Calculations on Ca2PdZn7 (space group P-4m2, tetragonal) with r²SCAN yield a Drude plasma frequency of 5.79 eV, a root mean square (RMS) electron velocity on the Fermi surface of 7.86 ×10⁵ m/s, a product of electrical resistivity ρ and carrier mean free path λ of 12.1 ×10⁻¹⁶ Ω m², a lowest plasma frequency ωp of 3.84 eV, a ħω_p (max) of 6.54 eV and a resistivity × MFP along the best axis of 9.60 ×10⁻¹⁶ Ω m².